Simulation summary

Compound & Case & Functional & Remark & Co 2p3/2 binding energy (referenced to the Fermi level, calibrated to one measured line) [eV] \\
\hline
adsorbate-free Co (0001) facet & surface Co atom (bonded to 9 Co, and to N and 2 Si of the adsorbate; level with the adsorbate-free surface's top heavy atom) beside intact adsorbed trisilylamine, surface concentration Γ = 1.19 nm⁻² & PBEsol ΔSCF on r2SCAN+rVV10 geometries & its lab check passed, but had no case like this; its calibration, in a metal, may not carry over; at best metastable, as a reacted form is lower; about the mean of a spin-split line & 778.26 \\